Computed values

In6CdZn2Y3 (space group C2/m, No. 12) / DFT-PBEsol / lowest zone-center optical phonon frequency (negative if imaginary): 44.23 cm^-1
Al8P4As3Sb (space group P3m1, No. 156), uniaxially strained by -0.75% along [11-20] / SevenNet-0 (machine-learned potential) / lowest zone-center optical phonon frequency (negative if imaginary): 32.64 cm^-1
In2N (space group R-3m, No. 166) / DFT-PBEsol / lowest zone-center optical phonon frequency (negative if imaginary): 36.39 cm^-1
AgRbSe (space group P4/nmm, No. 129) / SG4 / lowest zone-center optical phonon frequency (negative if imaginary): 34.99 cm^-1